First-principles data

monoclinic hafnium dioxide, Al–H complex (Al_Hf–Hᵢ), spin magnetic moments of 1 and 0 μB in charge states -1 and -2, respectively, metastable in charge state -1 by DD-r2SCAN + one-dimensional multiphonon theory with HSE06 coupling (remark: one charge is never the lowest (negative U); it has rearranged away from the named sites; one vibration describes it poorly; depends on where the coupling is taken; such values missed their lab check badly, and real capture can be far faster) => direct multiphonon-emission cross section for conduction-band electron capture at room temperature, q = -1 1.8e-22 cm²